Simulation summary

Within HSE06, Mg substituting for In (site 3 of 5) in In5Ga2As2Sb5 (Cm) (1 in 15) is found to have a density of states N(E) averaged over approximately EF ± 0.4 eV of 0.120 states/eV per atom. Within HSE06, cobalt incorporated on the copper sublattice (5-fold site) in La2PdCu3Zn4 (P-4m2) (substitution level 1/12) is found to have a density of states N(E) averaged over approximately EF ± 0.4 eV of 0.563 states/eV per atom.